a-SiO$_2$ (4.1 OH/nm²), reaction O-H* + Hf(MeCp)2Me2 → O-Hf(MeCp)2Me* + CH4 (Hf(MeCp)2Me2 = dimethylbis(methylcyclopentadienyl)hafnium) at a full inhibitor layer of acetic acid (bound by AcOH + OH* → C2H3O2* + H2O; 3.4 per nm²), 1.45 nm² slab cell, gas phase at 10 Pa by transition-state theory on HSE06-D3(BJ)//r2SCAN+rVV10 (remark: not checked against measurements; one patch of a glass that a learned potential made; the slab has a lower form; with estimated vibrations) => log10 of the rate constant of the reaction from the adsorbed state in s⁻¹ (250 °C) -4.4
β-Si3N4(0001) with 6.0 OH and 6.0 NH per nm², reaction N-H* + Mo(NMe2)4 → N-Mo(NMe2)3* + HNMe2 (Mo(NMe2)4 = tetrakis(dimethylamido)molybdenum), 1.50 nm² cell, gas at 10 Pa by transition-state theory on optB88-vdW//r2SCAN+rVV10 (remark: r2SCAN+rVV10 missed its lab check on sticking probabilities; a higher saddle may lie on the way; an unconfirmed saddle; its electronic state is in doubt; the slab has a lower form; with estimated vibrations) => log10 of the rate constant of the reaction from the adsorbed state in s⁻¹ (250 °C) -1.8